Calculated properties

formula  functional  remark  dissociation energy at 0 K [eV]
the gas-phase dissociation RhCl(PF3)2⁻ → RhCl(PF3)⁻ + PF3  ωB97M-V//ωB97X-D3(BJ)  not checked against measurements  1.40